Simulation summary

Within HISS, monoclinic Ga4Al4N7As (space group #8) is found to have a near-Fermi-level density of states (DOS, window half-width ≈ 0.4 eV) of 0.015 states/eV per atom. Within DFT (PBEsol), a Zr_Co center in inverse Heusler Fe2CoGe (1 out of 8) is found to have a near-Fermi-level density of states (DOS, window half-width ≈ 0.4 eV) of 0.650 states/eV per atom, a degree of spin polarisation around E_F of -16.60 % and a largest atomic spin magnetic moment of 2.672 μB. A B_i^{0} center in monoclinic CaMg2Cu2 (space group #12) (periodic cell with 45 atoms) was studied in vdW-DF3-opt2, where its near-Fermi-level density of states (DOS, window half-width ≈ 0.4 eV) equals 0.467 states/eV per atom. Within HSE06 hybrid DFT, Na substituting for Ti in D019 Ti3In (space group P63/mmc) (1 in 18) is found to have a near-Fermi-level density of states (DOS, window half-width ≈ 0.4 eV) of 0.713 states/eV per atom. Within EV93, a Sc_Zr center in hexagonal ZrZn3 (space group #194) (1 out of 6) is found to have a near-Fermi-level density of states (DOS, window half-width ≈ 0.4 eV) of 0.406 states/eV per atom. Within HSE06 hybrid DFT, a Sn_Pt^{0} center (site 4 of 4) in tetragonal Pt9ZnSn2 (space group #123) (periodic cell with 24 atoms) is found to have a near-Fermi-level density of states (DOS, window half-width ≈ 0.4 eV) of 0.216 states/eV per atom. Within r2SCAN meta-GGA, a Si_Al center (next to 4 Al and 8 Ti) in tetragonal Ti3TaAl4 (space group #123) (1 out of 16) is found to have a near-Fermi-level density of states (DOS, window half-width ≈ 0.4 eV) of 0.673 states/eV per atom. Within r2SCAN meta-GGA, a neutral Cu vacancy in CaYCu2Ge2 (space group P-3m1) (24-atom cell) is found to have a near-Fermi-level density of states (DOS, window half-width ≈ 0.4 eV) of 0.487 states/eV per atom. A Ti_Nb^{0} center (next to 4 Nb and 10 Ti) in monoclinic Ti5Nb5Mo2 (space group #12) (periodic cell with 36 atoms) was studied in OFR2, where its near-Fermi-level density of states (DOS, window half-width ≈ 0.4 eV) equals 1.455 states/eV per atom. Mo3AsP2 (space group R32) was studied in HSE06 hybrid DFT, where its near-Fermi-level density of states (DOS, window half-width ≈ 0.4 eV) equals 0.324 states/eV per atom. Within r2SCAN meta-GGA, a Ge_Sn center (site 2 of 2) in tetragonal AgSn4Sb5 (space group #139) (1 out of 20) (remark: doubtful: the cells may differ in a second way, such as a distortion that only some of them made, so their differences needn't come from the stated change) is found to have a near-Fermi-level density of states (DOS, window half-width ≈ 0.4 eV) of 0.457 states/eV per atom. Within r2SCAN+SOC, monoclinic LaPd8Cu4 (space group #12) is found to have a near-Fermi-level density of states (DOS, window half-width ≈ 0.4 eV) of 0.681 states/eV per atom. Within HSE06 hybrid DFT, a Mg_Y^{0} center in rhombohedral SrMg9Y2 (space group #166) (periodic cell with 48 atoms) is found to have a near-Fermi-level density of states (DOS, window half-width ≈ 0.4 eV) of 0.603 states/eV per atom. Within DFT (PBEsol), a neutral Co vacancy (site 2 of 4) in TaNbW2Co8 (space group P3m1) (36-atom cell) is found to have a near-Fermi-level density of states (DOS, window half-width ≈ 0.4 eV) of 1.465 states/eV per atom, a degree of spin polarisation around E_F of -4.09 %, a total spin magnetic moment of the cell of 2.777 μB and a largest atomic spin magnetic moment of 0.650 μB. Within HSE06 hybrid DFT, a V_Zn^{0} center (5-fold site) in tetragonal Ca2Ag4Zn3Al (space group #115) (periodic cell with 30 atoms) is found to have a near-Fermi-level density of states (DOS, window half-width ≈ 0.4 eV) of 0.362 states/eV per atom. Within DFT (PBEsol), a Ta_Sr center in perovskite SrFeO3 (1 out of 7) (remark: doubtful: the cell isn't fully relaxed) is found to have a near-Fermi-level density of states (DOS, window half-width ≈ 0.4 eV) of 0.368 states/eV per atom, a degree of spin polarisation around E_F of -47.44 %, a total spin magnetic moment of the cell of 21.96 μB and a largest atomic spin magnetic moment of 2.700 μB.